| Formula | Space group | Case | Theory | Remark | Result | lab value |
|---|---|---|---|---|---|---|
| wurtzite InP | - | under an applied pressure of 1 GPa | PET-MAD-S 1.6 (machine-learned potential) | - | minimum optical phonon frequency ω_min at the Γ point (imaginary modes negative) 52.39 1/cm | - |
| Hf2Ag | I4/mmm | - | CHGNet 0.3.0 (machine-learned potential) | doubtful: it relaxed to a cell whose proportions differ from the given one's by over 8% | minimum optical phonon frequency ω_min at the Γ point (imaginary modes negative) 73.22 1/cm | - |
| intermetallic CoRuAl2 | P4/mmm | - | PBEsol | - | minimum optical phonon frequency ω_min at the Γ point (imaginary modes negative) 183.1 1/cm | - |
| L12 Pd3Sn | Pm-3m | - | PBEsol | - | minimum optical phonon frequency ω_min at the Γ point (imaginary modes negative) 112.7 1/cm | - |
| SiC | P3m1 | +2% uniaxial strain along [0001] | PBEsol | - | minimum optical phonon frequency ω_min at the Γ point (imaginary modes negative) 162.1 1/cm; mean high-frequency relative permittivity 7.221; static refractive index n(0) averaged over directions 2.687; birefringence Δn (ne − no) 0.074 | unstrained SiC (hexagonal (synthetic moissanite), P63mc): size of the birefringence 0.043 (single crystal, at 589 nm); unstrained SiC (wurtzite, P63mc): refractive index 2.648 (at 589.5 nm); unstrained SiC (α): electronic permittivity 6.7 (from n squared) |
| LiSbS2 | R-3m | - | PET-OMAD-S (machine-learned potential) | - | minimum optical phonon frequency ω_min at the Γ point (imaginary modes negative) 54.88 1/cm | - |
| TiSi | Cmmm | -2% uniaxial strain along [001] | PET-OMAD-S (machine-learned potential) | - | minimum optical phonon frequency ω_min at the Γ point (imaginary modes negative) 191.5 1/cm | - |
| HfNiSi2 (hafnium nickel silicide) | Pmn21 | - | PET-OMat-S (machine-learned potential) | - | minimum optical phonon frequency ω_min at the Γ point (imaginary modes negative) 78.78 1/cm | - |